Ge3 Si11 (R3m) was studied in PET-OMat-S (machine-learned potential), where its atomic volume equals 21 Å³ per atom.